DFT results

## Ga8PAs5Sb2 [R3m]
r2SCAN results
remark: doubtful: two programs disagree under PBEsol
lattice parameter c: 79.88 angstrom